Computed values

transition-state theory on optB88-vdW//r2SCAN+rVV10 gives the reaction O-H* + MoCl5 → O-MoCl4* + HCl at a full inhibitor layer of 1,3-diisopropylimidazol-2-ylidene (bound by IiPr + H* → C9H17N2*; 0.7 per nm²) on amorphous SiO2 film surface with an areal OH density of 4.1/nm² (1.45 nm² cell, gas at 10 Pa) (remark: not checked against measurements; an unconfirmed saddle; one patch of a glass that a learned potential made; the slab has a lower form; with estimated vibrations) a log10 of the net rate per site in s⁻¹ at 250 °C, for this reaction in the absence of competing ones of -4.5, a log10 of the net rate per site in s⁻¹ at 400 °C, for this reaction in the absence of competing ones of -0.6 and a log10 of the net rate per site in s⁻¹ at 550 °C, for this reaction in the absence of competing ones of 0.7.

rev-vdW-DF2 predicts that Ta(NH3)F5* dissociation to Ta(NH2)F5* + H* over ε-TaN(10-11) with N termination (remark: this method puts whole depositions too far uphill; a bond is so stretched that an adsorbate may be little more than its pieces) has a Δ_rE for separately adsorbed species of -0.52 eV.